DFT results

m-zirconium dioxide, lead dopant on a zirconium site (Pb_Zr), charge -1, spin 1/2, about C1 symmetry, nucleus: Zr with 7 O at 2.00 to 2.28 Å, 3.95 Å from the atom with the most spin
functional: DD-PBE0 on HSE06 geometries
remark: this charge is never the stable one; the isotropic part lacks core polarization
axial ⁹¹Zr hyperfine coupling b (A∥ = a + 2b): -1.08 MHz